Calculated properties

formula & space group & case & theory & remark & result & observed \\
\hline
AuAlZn & P4/mmm & superlattice with a 4 + 4 repeat & GGA-PBEsol & - & mean atomic volume 17.9 Å3/atom & - \\
CrB-type YGe & - & - & N12 & - & mean atomic volume 21.6 Å3/atom & - \\
dizirconium silicide & I4/mcm & - & r²SCAN & - & ΔH_f -0.84 eV atom⁻¹ & formation enthalpy = -50 kcal/mol (CuAl2 type, 298 K) \\
TiCd & P4/nmm & - & LDA & - & mean density of states in a window of roughly ±0.4 eV centred on E_F 0.726 states/eV per atom & - \\
Hf4AgHgN2 & P-6m2 & superlattice with a 1 + 1 repeat & LDA & - & mean density of states in a window of roughly ±0.4 eV centred on E_F 0.445 states/eV per atom & - \\
Al2SbAs & Cmmm & superlattice with a 1 + 1 repeat & HSE06 & - & mean atomic volume 27.3 Å3/atom & - \\
MoWRhCo & Pmmm & 1 + 1 superlattice & HSE06 & - & mean density of states in a window of roughly ±0.4 eV centred on E_F 0.445 states/eV per atom & - \\
rock-salt manganese selenide & - & - & WC & not the ground state & calculated band gap 0.00 eV & band gap = 2.5 eV (NaCl type) \\